Within transition-state theory on r2SCAN+rVV10, the reaction Si-O + NH3 → Si-NH2 + H-O of one molecule with one Si-O bond in densified SiO2 glass (one site picked for a low-lying product, d(Si–O) = 1.63 Å, ∠Si–O–Si = 138°, attacked Si bound to 4 O, leaving O to 2 Si) (remark: not checked against measurements; the glass is a bond-switching model; other bonds change too; includes the molecule's move from another atom, where it may react more easily; no tunnelling or back reaction) is found to have a log10 of the prefactor in s⁻¹ (including the zero-point term, 25 °C) of 13.6, a log10 of the rate constant in s⁻¹ (once the molecule is beside the bond, 400 °C) of 7.0, a log10 of the prefactor in s⁻¹ (including the zero-point term, 400 °C) of 13.2, a log10 of the rate constant in s⁻¹ (once the molecule is beside the bond, 900 °C) of 9.5 and a log10 of the prefactor in s⁻¹ (including the zero-point term, 900 °C) of 13.1.
Within HSE06 hybrid DFT, an Y atom occupying an Al lattice site adjacent to a C atom occupying a N lattice site in wurtzite aluminum nitride (charge 0, spin 1/2, about C3v symmetry, nucleus: Al with 3 N at 1.88 to 1.89 Å and 1 C at 1.94 Å, 1.94 Å from the atom with the most spin, mean of 3 alike) (remark: the isotropic part lacks core polarization) is found to have an isotropic ²⁷Al hyperfine coupling a of -28.9 MHz and an axial ²⁷Al hyperfine coupling b (A∥ = a + 2b) of 1.34 MHz.